DFT results

orthorhombic (Pca2_1) ZrO2(001) ferroelectric capacitor with W(110) electrodes at zero bias, 8 cation planes thick, bcc W strained to fit the film, abrupt single-domain model, polarization counted from cubic fluorite, with 1/2 O removed and 1/2 N added for each outermost cation at its top interface, polarized away from the top interface, at the interface that the polarization points toward | r2SCAN+rVV10 (remark: not checked against measurements) | O(film)–W(electrode) contacts per unit interface area: 8.8 per nm² | shortest contact distance between film O and electrode W atoms: 2.01 angstrom | mean contact distance between the film's oxygen and the electrode's tungsten atoms: 2.08 angstrom | Zr(film)–W(electrode) contacts per unit interface area: 28.8 per nm² | shortest contact distance between film Zr and electrode W atoms: 2.83 angstrom | mean contact distance between the film's zirconium and the electrode's tungsten atoms: 3.25 angstrom